omega-Nb in No. 191, +3% [1-100] uniaxial strain; HSE06 hybrid DFT; average DOS within approximately ±0.2 eV of the Fermi level: 0.860 states/eV per atom; average electron speed at the Fermi level: 5.384 10⁵ m/s; energy difference ΔE with respect to the unstrained lattice: 10.29 meV per atom; σ (uniaxial, tension positive): 5.684 GPa